Computed values

RbCsSc2S4 [P-6m2] by PET-MAD-S 1.6+D3(BJ) (machine-learned potential) -> lowest optical-branch frequency at the BZ center (negative for an imaginary mode) 56.11 1/cm